Calculated properties

Sr3Ir4Al4 (space group I-43m) by r²SCAN => N(EF) including spin-orbit coupling 0.54 per eV per atom
Pd2PtAu6 (space group C2/m) by r²SCAN => N(EF) including spin-orbit coupling 0.34 per eV per atom
ZrIrIn2 (space group Cmcm) by r²SCAN => N(EF) including spin-orbit coupling 0.24 per eV per atom
Ba2PtAg (space group Amm2) by r²SCAN => N(EF) including spin-orbit coupling 0.60 per eV per atom
MgPdPtZn (space group I-4m2) by r²SCAN => N(EF) including spin-orbit coupling 0.20 per eV per atom
WIr2Zn2 (space group Cmmm) by r²SCAN => N(EF) including spin-orbit coupling 0.41 per eV per atom, cohesive energy with SOC 4.90 eV/atom
Cu3Au2Zn4 (space group C2/m) by r²SCAN => N(EF) including spin-orbit coupling 0.27 per eV per atom
SrCo2Sn8 (space group Cccm) by r²SCAN => N(EF) including spin-orbit coupling 0.45 per eV per atom
Ca2Ir5InSi2 (space group P4/mbm) by r²SCAN => N(EF) including spin-orbit coupling 0.32 per eV per atom
LaPt2GaAl (space group P4/nmm) by r²SCAN => N(EF) including spin-orbit coupling 0.75 per eV per atom
BaAu3In2 (space group Cmcm) by r²SCAN => N(EF) including spin-orbit coupling 0.52 per eV per atom
Y3SbAs2 (space group P-3m1) by r2SCAN+rVV10 => N(EF) including spin-orbit coupling 0.12 per eV per atom
CsBiCuTe3 (space group P21/m) by r2SCAN+rVV10 => N(EF) including spin-orbit coupling 0.47 per eV per atom
HfPdAgAl (space group F-43m) by r²SCAN => N(EF) including spin-orbit coupling 0.37 per eV per atom
NbW6Mo (space group Cmmm) by r²SCAN => N(EF) including spin-orbit coupling 0.37 per eV per atom
Ti6PtSn (space group Pm-3) by r²SCAN => N(EF) including spin-orbit coupling 1.01 per eV per atom